With DFT-HSE06, we obtain for FeCaSi$_2$O$_6$ (C2/c, monoclinic) a calculated E$_{gap}$ of 3.6 eV.
Calculations on Ba2MgC6O6N6 (R-3) with the RPA on formation and cohesion (on r²SCAN's orbitals) yield a ΔE$_f$^RPA of -1.27 eV atom⁻¹ and an E$_{coh}$ (RPA) of 5.60 eV atom⁻¹.
With rev-vdW-DF2, we obtain for ThPdS$_2$ (P3m1, trigonal) a volumetric mass density of 7.33 g/cm3 and an energy above the convex hull of competing phases of 143 meV per atom.
With DFT-r2SCAN, we obtain for C49 HfSi2 (Cmcm) a rigidity modulus of 102 GPa and a Young modulus of 244 GPa.